Simulation summary

crystal  space group  system  functional  remark  result
LaAlOSe2  P4/nmm  -  MGGAC  -  direction-averaged hole mass m_h (harmonic mean) 0.546 m₀
Ga2B2N3As  Imm2  lattice parameters set to Al2B2N3As values  rev-vdW-DF2  -  direction-averaged hole mass m_h (harmonic mean) 0.543 m₀
Pb2Sn2Se3Te  P4mm  -  LAK  -  direction-averaged hole mass m_h (harmonic mean) 0.227 m₀
Ta4Os2NiPdSn4  I-4  (001) plane strained biaxially by +3%  r2SCAN+rVV10  doubtful  direction-averaged hole mass m_h (harmonic mean) 0.463 m₀
C9H8ClNO3  P-1  6 GPa  TASK  doubtful  direction-averaged hole mass m_h (harmonic mean) 3.420 m₀
Pb2HfSnO6 (lead hafnium tin oxide)  Fm-3m  -  rSCAN  doubtful  direction-averaged hole mass m_h (harmonic mean) 0.835 m₀
SnBi4S7 (tin bismuth sulfide)  Cm  -  WC  -  direction-averaged hole mass m_h (harmonic mean) 0.574 m₀
Zn2Pb3SnS6 (zinc lead tin sulfide)  P3m1  lattice parameters set to Cd2Pb3SnS6 values  PBEsol  -  direction-averaged hole mass m_h (harmonic mean) 0.500 m₀
BaSi4O9  C2  -  r2SCAN  doubtful  direction-averaged hole mass m_h (harmonic mean) 2.100 m₀
C18H12As4  P-1  -  r2SCAN+D4+SOC  doubtful: the cells may differ in a second way, such as a distortion that only some of them made, so their differences needn't come from the stated change  direction-averaged hole mass m_h (harmonic mean) 0.781 m₀
HgBH5  C2/c  -  GLLB-SC  -  direction-averaged hole mass m_h (harmonic mean) 1.403 m₀
Cs4Ag2PBi  Amm2  -  PBEsol  -  direction-averaged hole mass m_h (harmonic mean) 1.012 m₀; median of the energy distribution of optical transitions 2.946 eV